DFT results

The reaction Zr* + 4 F* + 2 CO(g) → Zr vacancy + ZrF4(CO)2(g) at a top Zr atom (originally bonded to 6 F) on amorphous form of ZrF$_{4}$ (1.39 nm² surface cell) was studied in ωB97M-V//r2SCAN+rVV10 (remark: not checked against measurements; one site of one small amorphous model), where its overall reaction energy per atom removed equals 2.43 eV.
The reaction Ga* + 3 F* + 2 NH3(g) → Ga vacancy + GaF(NH2)2(g) + 2 HF(g) at a top Ga atom (originally bonded to 5 F) on (01$\bar{1}$2) GaF$_{3}$ at the fivefold site (2.01 nm² surface cell) was studied in rev-vdW-DF2//r2SCAN+rVV10 (remark: r2SCAN+rVV10 missed its lab check on which materials etch), where its overall reaction energy per atom removed equals 4.42 eV.